DFT results

FeCo4In5 in P4/mmm; DFT-PBEsol; V/N 15 Å³/atom
cubic BaBiHgNa in F-43m, +0.5% biaxial strain in the (111) plane; hybrid DFT (HSE06); calculated bandgap energy 1.1 eV
CoRhAl4 in Cmmm; DFT (r2SCAN); crystal density 5.618 g/cm³; mean nearest-neighbor separation 2.550 Å; a 4.391 Å; b lattice parameter 8.279 Å; c-axis length 4.387 Å; average nearest-neighbor distance at the 14-coordinate Co site 2.749 Å
orthorhombic GeHgPb2Te4 in Cmmm; PET-MAD-S 1.6 (machine-learned potential) (remark: without LO-TO splitting); highest phonon wavenumber at q = 0 (without LO–TO splitting) 121 1/cm
hexagonal palladium(II) selenide in P63mc; PET-OMat-S (machine-learned potential) (remark: doubtful: it includes the strain energy of another functional's geometry); energy relative to the R-3m phase 101.1 meV atom⁻¹
orthorhombic FeLiMgO3 in Imm2; PET-OMat-S (machine-learned potential); isotropic shear modulus μ (Hill approximation) 93.96 GPa; Hill Young's modulus E_H 228.5 GPa; Hill-averaged Poisson ratio 0.216; longitudinal sound velocity v_l (polycrystalline) 8.061 km/s; aggregate shear-wave velocity V_S 4.852 km/s; Debye temperature derived from elastic moduli 757.8 K
monoclinic AlCr8 in C2/m; SevenNet-0 (machine-learned potential); formation enthalpy -0.1 eV per atom
rhombohedral CGe6Sn3 in R3m; EV93; mean density of states in a window of roughly ±0.2 eV centred on E_F 0.229 states/eV per atom
rhombohedral Br3H4NSn in R3; hybrid DFT (HSE06); calculated direct gap E_g,dir 2.908 eV; m_h* (harmonic average over directions) 0.381 m0
orthorhombic AsGa2In3Sb4 in Imm2; r2SCAN+D3(BJ); formation enthalpy -0.2 eV per atom
titanium trichloride, free-standing 2D crystal; DFT-PBEsol; electron work function 5.1 eV
rhombohedral IrSn in R-3m; LAK; mean density of states in a window of roughly ±0.2 eV centred on E_F 0.504 states/eV per atom; Fermi velocity averaged over the Fermi surface 5.896 10⁵ m/s; energy relative to the P63/mmc phase 367.8 meV atom⁻¹
reidite (zirconium silicate), +1.5% biaxial strain in the (110) plane, other dimensions held; CAM-B3LYP; calculated direct gap E_g,dir 9.387 eV
hexagonal bismuth selenobromide in P63mc; PBEsol+D3; formation enthalpy -0.7 eV per atom
CsCl-type GaRu; SCAN; mean density of states in a window of roughly ±0.2 eV centred on E_F 0.814 states/eV per atom; Fermi velocity averaged over the Fermi surface 5.241 10⁵ m/s
tetragonal Ge2Pt2U in P4/nmm; hybrid DFT (HSE06); mean density of states in a window of roughly ±0.2 eV centred on E_F 0.336 states/eV per atom; spin polarisation near the Fermi level 7.35 %; maximum site-projected spin moment 2.104 μ_B
monoclinic AlInS2 in Cm; DFT-PBEsol; formation enthalpy -0.8 eV per atom
monoclinic Au2Na2S5Se in C2; DFT (r2SCAN); V/N 24 Å³/atom
MgTlO6Br in P-31c; DFT-PBEsol; mean density of states in a window of roughly ±0.4 eV centred on E_F 0.371 states/eV per atom; relative energy E_rel (reference: P312 ordering) -17.72 meV atom⁻¹
orthorhombic Ge2Pd5Sr in Immm, at 6 GPa; DFT (r2SCAN); maximum first-shell bond length around palladium 2.939 Å; volume change -4.625 %
tetragonal CdHg3Te4 in I-42m, +1% biaxial strain in the (100) plane; hybrid DFT (HSE06); V/N 36 Å³/atom
Sr2ZrPtO6 in I4/m; DFT (r2SCAN) (remark: doubtful); m_h* (harmonic average over directions) 1.883 m0
tetragonal Co3Ni4Pt in P4/mmm; EAM (force field); V/N 11 Å³/atom
rhombohedral Cl6HgNa2Sn in R3; DFT (r2SCAN); V/N 27 Å³/atom